Simulation summary

Formula & Space group & Case & Theory & Magnetic moment [μB/atom] \\
\hline
Pb2TiTaO6 & P4/mmm & - & r2SCAN & 0.09 \\
Ti3Cu4 & I4/mmm & +1.5% uniaxial strain along [110], other dimensions held & SOGGA & 0.05 \\
BaVCl6 & R-3 & spins parallel & LDA & 0.12 \\
Sm6O6TeS2 & P-31m & - & PBEsol+SOC & 1.99 \\